Computed values

1. layer of atomic N on the Cu(111) surface, N coverage of 9.9 atoms/nm²: r2SCAN+rVV10 on rescaled rev-vdW-DF2 geometries (remark: the same calculation in rev-vdW-DF2 missed its lab check on pure metals; the layer reconstructs the surface, and other reconstructions may be lower; metastable, as a structure with two adatoms bonded lies lower) average adsorption energy per N atom relative to NH3(g) − 3/2 H2(g), negative if exothermic 2.80 eV